Q: What does HSE06 give for Sc2PSe (space group Pmmn)?
A: The D(E) averaged from about 0.4 eV below to about 0.4 eV above E_F is 0.293 states/eV per atom.

Q: What does GW (G₀W₀@HSE06) give for CaZrNbVO8 (space group I-4m2)?
A: The computed bandgap is 5.3 eV.

Q: What does HSE06 give for a (110)-oriented Y2PdGe surface (space group Amm2) (11.5 Å film)?
A: The D(E) averaged from about 0.2 eV below to about 0.2 eV above E_F is 0.389 states/eV per atom.

Q: What does HSE06 give for a neutral Ti-site vacancy (VTi) in TiMo2Pt (space group P42/mmc) (32-atom cell)?
A: The D(E) averaged from about 0.4 eV below to about 0.4 eV above E_F is 0.851 states/eV per atom.

Task: estimate the PET-OMAD-S (machine-learned potential) result for Ta3W2Mo3 (space group Immm).
Answer: enthalpy of formation -0.2 eV/atom

Task: estimate the r²SCAN+D3(BJ) result for S incorporated on the F sublattice (SF) (next to 1 As) in CuAsF5 (space group C2/c) (1 in 20) (remark: not the ground state; doubtful).
Answer: computed largest spacing between adjacent energy levels near the Fermi level 2.062 eV and computed ε(lowest unoccupied) − ε(highest occupied) 0.680 eV

Q: What does OFR2 give for Sb3Se2S (space group P1)?
A: The D(E) averaged from about 0.4 eV below to about 0.4 eV above E_F is 0.149 states/eV per atom.

Q: What does r²SCAN give for a (100)-oriented MgCu2GeSe4 surface (space group I-42m) (5.7 Å film)?
A: The computed minimum direct energy gap is 2.085 eV.

Q: What does r²SCAN give for Ta10BiSb (space group C2/m)?
A: The volume per atom is 19 Å³ per atom.

Task: estimate the r²SCAN result for a (100)-oriented LaCoAl surface (space group Pbcm) (5.6 Å film).
Answer: computed bandgap 0.0 eV

Q: What does SevenNet-0 (machine-learned potential) give for Sc2IrRu3As4 (space group C222)?
A: The ω_max(Γ) of the simulation cell is 291.1 1/cm.

Task: estimate the PBEsol+DMFT result for Zn incorporated on the Fe sublattice (ZnFe) in Fe2AlGe (space group Fm-3m) (1 in 16).
Answer: largest lasting magnetic moment of any d shell in the paramagnetic regime 0.304 Bohr magnetons and maximum short-time (τ = 0) d-shell moment 1.645 Bohr magnetons

Q: What does PBEsol give for Fe2GeO5 (space group Cmcm)?
A: The frequency of the lowest Γ-point optical mode (negative values denote imaginary frequencies) is 58.44 1/cm.

Task: estimate the HSE06 result for Zn incorporated on the Nb sublattice (ZnNb) (6-fold site) in Nb3Si2 (space group P4/mbm) (1 in 18).
Answer: substitution energy E_sub 2.7 eV

Task: estimate the PBEsol result for a (100)-oriented SnTaO3 surface (space group C2) (7.7 Å film).
Answer: computed bandgap 0.4 eV

Q: What does optB86b-vdW give for Cd4S3Se (space group P-4m2)?
A: The computed largest spacing between adjacent energy levels near the Fermi level is 0.797 eV and the computed ε(lowest unoccupied) − ε(highest occupied) is 0.797 eV.